Computed values

1. aqueous [Zn(H2O)6]²⁺, octahedral, singlet: ωB97M-V/SMD//B3LYP-D4 with no outer waters Zn–O(water) Wiberg bond order 0.11